normal spinel magnesium aluminate, Ta_{Al} by DD-RSH-CAM => zero phonon line (hole capture at charge +1) 5.41 eV, relaxation energy (hole capture at charge +1) 1.36 eV, mean phonon energy (hole capture at charge +1) 85 meV, lower bound on the Huang Rhys factor (hole capture at charge +1) 16.1, classical barrier to nonradiative capture (hole capture at charge +1) 3.01 eV, emission peak if radiative (hole capture at charge +1) 4.05 eV
InAl3As4 (indium aluminum arsenide) (P-43m), Rh_{In}, ordered alloy by DD-RSH-CAM => zero phonon line (electron capture at charge 0) 1.45 eV, relaxation energy (electron capture at charge 0) 0.25 eV, mean phonon energy (electron capture at charge 0) 27 meV, lower bound on the Huang Rhys factor (electron capture at charge 0) 9.5, classical barrier to nonradiative capture (electron capture at charge 0) 1.40 eV, emission peak if radiative (electron capture at charge 0) 1.19 eV
InAlP2 (indium aluminum phosphide) (P-4m2), Mn_{i} by r2SCAN with HSE06 band edges (remark: a lower state may be missing) => zero phonon line (hole capture at charge +1) 1.42 eV, relaxation energy (hole capture at charge +1) 0.13 eV, emission width at 300 K (hole capture at charge +1) 0.20 eV
rhombohedral perovskite LAO, Pd_{i} by DD-RSH-CAM (remark: a lower state may be missing; this method missed its lab check on levels) => zero phonon line (hole capture at charge +1) 3.32 eV, relaxation energy (hole capture at charge +1) 1.37 eV, mean phonon energy (hole capture at charge +1) 72 meV, lower bound on the Huang Rhys factor (hole capture at charge +1) 19.1, classical barrier to nonradiative capture (hole capture at charge +1) 0.69 eV, emission peak if radiative (hole capture at charge +1) 1.95 eV
ZrSiO4 (zirconium silicate) (I41/amd), W_{Zr} by HSE06 => zero phonon line (electron capture at charge +2) 3.92 eV, relaxation energy (electron capture at charge +2) 0.91 eV, mean phonon energy (electron capture at charge +2) 103 meV, lower bound on the Huang Rhys factor (electron capture at charge +2) 8.8, classical barrier to nonradiative capture (electron capture at charge +2) 2.48 eV, emission peak if radiative (electron capture at charge +2) 3.01 eV
monoclinic arsenic selenide, Bi_{Se}, Wyckoff position 4e, coordinated by 2 As at 2.45 Å on average by HSE06 (remark: not checked against measurements) => zero phonon line (hole capture at charge -1) 1.16 eV, relaxation energy (hole capture at charge -1) 0.14 eV, mean phonon energy (hole capture at charge -1) 21 meV, lower bound on the Huang Rhys factor (hole capture at charge -1) 6.5, classical barrier to nonradiative capture (hole capture at charge -1) 1.93 eV, emission peak if radiative (hole capture at charge -1) 1.02 eV
rhombohedral BaTiO3 (R3m), W on Ba's site by DD-RSH-CAM => zero phonon line (hole capture at charge +3) 3.40 eV, relaxation energy (hole capture at charge +3) 0.99 eV, mean phonon energy (hole capture at charge +3) 75 meV, lower bound on the Huang Rhys factor (hole capture at charge +3) 13.2, classical barrier to nonradiative capture (hole capture at charge +3) 1.47 eV, emission peak if radiative (hole capture at charge +3) 2.41 eV
Ge4Se3S (P-1), Au_{Ge}, ordered alloy, Wyckoff position 2i with 1 S and 2 Se neighbors at an average distance of 2.53 Å by r2SCAN+rVV10 with HSE06 band edges (remark: this method missed its lab check on levels) => zero phonon line (hole capture at charge -3) 1.00 eV, relaxation energy (hole capture at charge -3) 0.27 eV, classical barrier to nonradiative capture (hole capture at charge -3) 0.49 eV
Zn4SeS3 (P-43m), W_{i}, ordered alloy by r2SCAN with HSE06 band edges (remark: a lower state may be missing) => zero phonon line (hole capture at charge +1) 1.70 eV, relaxation energy (hole capture at charge +1) 0.31 eV, mean phonon energy (hole capture at charge +1) 26 meV, lower bound on the Huang Rhys factor (hole capture at charge +1) 11.9, classical barrier to nonradiative capture (hole capture at charge +1) 1.53 eV, emission width at 300 K (hole capture at charge +1) 0.31 eV
sphalerite (zinc sulphide), Ru_{Zn} by HSE06 => zero phonon line (electron capture at charge +1) 2.07 eV, relaxation energy (electron capture at charge +1) 0.44 eV, mean phonon energy (electron capture at charge +1) 34 meV, lower bound on the Huang Rhys factor (electron capture at charge +1) 13.0, classical barrier to nonradiative capture (electron capture at charge +1) 1.53 eV, emission peak if radiative (electron capture at charge +1) 1.63 eV
MgZnO2 (magnesium zinc oxide) (Pmc21), Si_{i}, ordered alloy by r2SCAN with HSE06 band edges (remark: a lower state may be missing; an unsure finite-size correction) => zero phonon line (hole capture at charge +2) 2.45 eV, relaxation energy (hole capture at charge +2) 2.52 eV
zinc-blende boron phosphide, Cd_{B} by DD-RSH-CAM (remark: not converged with the cell's size; this method missed its lab check on levels) => zero phonon line (electron capture at charge 0) 1.15 eV, relaxation energy (electron capture at charge 0) 0.15 eV, mean phonon energy (electron capture at charge 0) 79 meV, lower bound on the Huang Rhys factor (electron capture at charge 0) 1.9, classical barrier to nonradiative capture (electron capture at charge 0) 1.63 eV, emission peak if radiative (electron capture at charge 0) 0.99 eV